At the HSE12 level, a (110)-oriented Cu₂HgGeSe₂Te₂ surface [Fmm2, #42] (thickness t = 8.9 Å) shows an ionization energy of 5.28 eV. According to vdW-DF2, the (110) surface of copper iridium sulfide CuIrS₂ [P2₁/m, #11] (thickness t = 12.2 Å) has an ionization energy of 5.59 eV. At the HSE06+D3 level, a 2D slab of C₃NH₅Br [P1̄, #2] (1-layer slab) shows an ionization energy of 7.63 eV. According to HISS, the (112̄0) surface of lead manganese chloride PbMn₂Cl₆ [P3̄1m, #162] (thickness t = 12.9 Å) has an ionization energy of 7.86 eV. According to r2SCAN+D4, the (110) surface of strontium calcium mercury phosphide SrCaHgP₂ [Cmc2₁, #36] (thickness t = 12.3 Å) has an ionization energy of 3.16 eV. At the PBEsol level, a (010)-oriented RhAsTe surface [Pca2₁, #29] (thickness t = 12.3 Å) shows an ionization energy of 4.93 eV. At the HSE06 level, a (112̄0)-oriented Sr₂Ag₂PBi surface [P3m1, #156] (thickness t = 9.3 Å) shows an ionization energy of 4.06 eV. According to PBEsol, a (112̄0)-cut slab of magnesium hafnium arsenide MgHfAs₂ (about 8 Å thick, orientation given in the ordered crystal's axes, with phosphorus in place of the outermost arsenic) has an ionization energy of 4.20 eV. According to r2SCAN, the (010) surface of indium aluminum arsenide In₂AlAs₃ [Imm2, #44] (thickness t = 12.6 Å) has an ionization energy of 5.20 eV. According to PBEsol+D3, a sheet of In3GaSe4 [Pm] (1 layer) (remark: doubtful) has an ionization energy of 5.99 eV. According to HISS+SOC, a neutral Se monovacancy (site 2 of 3) in a sheet of ordered In₂SSe₁.₅Te₀.₅ (20 atoms per supercell) (remark: doubtful) has an ionization energy of 6.67 eV. According to TPSS, the (100) surface of potassium gold selenide KAuSe [Cmcm, #63] (thickness t = 9.7 Å) has an ionization energy of 4.28 eV.